r2SCAN on HSE06 geometries run on monoclinic HfO2 in P21/c, Lu on Hf's site next to Sn on Hf's site, charge +1, spin 1, about C1 symmetry, nucleus: Hf with 7 O at 2.01 to 2.34 Å, 3.77 Å from the atom with the most spin (remark: the isotropic part lacks core polarization) finished: isotropic component of the ¹⁷⁷Hf hyperfine tensor = -11.3 MHz, ¹⁷⁷Hf dipolar HFC A_dip (A∥ = A_iso + 2A_dip) = 0.60 MHz